First-principles data

twofold-coordinated N with a dangling bond (bonded to two Si) near Si3N4/GaN interfaces on polar GaN faces, 3.3 Å into the amorphous Si3N4 from interface 2, the N face, (000-1), of GaN against Si3N4, total charge 0, reaction: N-H → bare N + H on a nearby anion; HSE06 (remark: one path at one site in one model; the reactants have a lower arrangement; not checked against measurements); energy of the initial state relative to the neutral passivated site alone: 0.32 eV